Simulation summary

Ta2NbW (P4/mmm); r2SCAN; mean Bader basin volume (Ta): 16.5 Å³; mean Bader basin volume (Nb): 16.1 Å³; mean Bader basin volume (W): 20.4 Å³
ordered PbTe0.75S0.25 (P4/mmm); r2SCAN+rVV10; volume: 32.4 Å³/atom
LiPbClF2 (Cmcm); r2SCAN with spin–orbit coupling; valence spin splitting: 0.00 meV; valence spin splitting coefficient α: 0.00 eV Å; conduction spin splitting: 0.00 meV; conduction spin splitting coefficient α: 0.00 eV Å
Na4AgAt5 (R-3m); r2SCAN shifted to the HSE06 gap with spin–orbit coupling; calculated onset above band gap: 0.41 eV; onset of direct absorption at 10 per μm: 3.70 eV; direct absorption at 589 nm: 0.094 per μm; efficiency of an ideal solar cell 0.5 μm thick by direct absorption: 14.4 %
Mn3Fe (P4/mmm); r2SCAN; site moments (Fe): 3.03 μB
TaVO5 (Pnma); r2SCAN with spin–orbit coupling; valence spin splitting: 0.00 meV; valence spin splitting coefficient α: 0.00 eV Å; conduction spin splitting: 0.00 meV; conduction spin splitting coefficient α: 0.00 eV Å
Sr2Ag3Sn2 (C2/m); r2SCAN; energy of formation: -0.41 eV/atom
ErMn2O5 (Pbam); r2SCAN+U (remark: 4f levels left out); energy above hull: 0.0 meV/atom; density: 6.90 g/cm³; net moment without 4f moments: 0.00 μB per formula unit; vs experiment: density = 6.81 g/cm³ (X-ray)
Ni12Zn3Al (P4/mmm); r2SCAN; site moments (Al): -0.03 μB
Hf2Zr2Ti3 (C2/m); r2SCAN; mean Bader basin volume (Hf): 22.4 Å³; mean Bader basin volume (Zr): 23.7 Å³; mean Bader basin volume (Ti): 16.8 Å³
V2Mo6Cr (P-3m1); r2SCAN; volume: 14.6 Å³/atom
CuNiSnO4 (Imma); r2SCAN+U; energy of formation: -1.33 eV/atom
ordered Mg0.5Cd0.5Se (Pc); r2SCAN+rVV10 shifted to the HSE06 gap; refractive index at 589 nm (at 22° from c): 2.52; refractive index at 589 nm (along b): 2.57; refractive index at 589 nm (at 47° from a): 2.62
C24H34N2O2Si2 (P-1); r2SCAN+rVV10; electrons per atom (filled shells, N 2p): 3.6; band centre from the valence band top (filled shells, N 2p): -2.75 eV; electrons per atom (filled shells, H 1s): 0.7; band centre from the valence band top (filled shells, H 1s): -4.80 eV; electrons per atom (filled shells, Si 3p): 1.5; band centre from the valence band top (filled shells, Si 3p): -4.08 eV
Ba3Cu17AgP6 (C2/m); r2SCAN; mean Bader charge (Ba): 1.36 e; mean Bader charge (Cu): 0.10 e; mean Bader charge (Ag): -0.16 e; mean Bader charge (P): -0.94 e
W5O11(PO4)2 (P21); r2SCAN+U; mean Bader basin volume (W): 8.9 Å³; mean Bader basin volume (P): 2.7 Å³; mean Bader basin volume (O): 15.3 Å³
ordered CaMg0.5Zn1.5Si2 (P-4m2); r2SCAN; plasma frequency: 4.71 eV; rms Fermi velocity: 9.18 ×10⁵ m/s; resistivity times mean free path: 23.1 ×10⁻¹⁶ Ω m²; lowest plasma frequency: 1.62 eV; highest plasma frequency: 5.65 eV; resistivity times mean free path along best axis: 16.5 ×10⁻¹⁶ Ω m²
Gd3O4Cl (Cmcm); r2SCAN; net moment: 0.00 μB/atom
Na2SrNpF8 (I-4m2); r2SCAN shifted to the HSE06 gap; onset of direct absorption at 1 per μm: 6.98 eV; calculated onset above band gap: 2.86 eV; onset of direct absorption at 10 per μm: 7.16 eV; direct absorption at 589 nm: 0.00 per μm; efficiency of an ideal solar cell 0.5 μm thick by direct absorption: 0.0 %
SrCa14La (P4/mmm); r2SCAN; bulk modulus: 18 GPa
Sr2BiSnO6 (P21/c); r2SCAN; resistivity times mean free path along worst axis: 47.4 ×10⁻¹⁶ Ω m²
ordered Sn0.25Ge0.5Si0.25 (I-42d); r2SCAN; electrons per atom (filled shells, Sn 5s): 1.3; band centre from the valence band top (filled shells, Sn 5s): -7.84 eV; electrons per atom (filled shells, Sn 5p): 2.4; band centre from the valence band top (filled shells, Sn 5p): -3.35 eV; electrons per atom (filled shells, Ge 4s): 1.3; band centre from the valence band top (filled shells, Ge 4s): -9.21 eV
CeCo4B4 (P42/nmc); r2SCAN; permittivity at 633 nm (ε1): 1.9; permittivity at 633 nm (ε2): 27
KRhTe2 (P-3m1); r2SCAN+rVV10; energy above hull: 5 meV/atom; cohesive energy: 3.68 eV/atom; density: 5.94 g/cm³; formation energy with spin-orbit coupling: -0.732 eV/atom